Within scalar-relativistic LDA, a free pair of neutral aluminum and vanadium atoms (lowest electronic state found, relative to the separate atoms) (remark: not checked against measurements) is found to have an interaction energy (0.15 Å apart) of 10367.2 eV, an interaction energy (0.2 Å apart) of 5918.5 eV, an interaction energy (0.25 Å apart) of 3734.8 eV, an interaction energy (0.3 Å apart) of 2551.5 eV, an interaction energy (0.35 Å apart) of 1752.1 eV and an interaction energy (0.4 Å apart) of 1219.4 eV.
the reaction [Al(N(CH3)2)3]2(g) + Cu(P(CH3)3)Cp(g) → CuAl(s) + AlCp(g) + P(CH3)3(g) + 6 CH3NCH2(g) + 3 H2(g) was studied in ωB97M(2) with measured sublimation enthalpies and rev-vdW-DF2's formation energy of the solid (remark: the same calculation in ωB97M-V missed its lab check), where its reaction enthalpy at 298 K equals 10.90 eV.